Simulation summary

| formula | symmetry | system | theory | remark | substitutional energy [eV] |
|---|---|---|---|---|---|
| ferroelectric TaLiO$_{3}$ | #161 | Rh$_{Li}$, 1 in every 8 substituted | HSE06 hybrid DFT | doubtful: it includes the strain energy of another functional's geometry | 4.82 |
| SnPt$_{2}$La$_{5}$ | #69 | Y$_{La}$ (3-fold site), 1 in every 20 substituted | r2SCAN+rVV10 | - | -0.06 |
| RhZrMg | #62 | Pd$_{Rh}$, 1 in every 8 substituted | HSE06 hybrid DFT | - | 0.25 |
| Zn$_{9}$Zr$_{2}$Y | #12 | Ta$_{Zr}$, 1 in every 6 substituted | r2SCAN+SOC | doubtful: it includes the strain energy of another functional's geometry | 0.89 |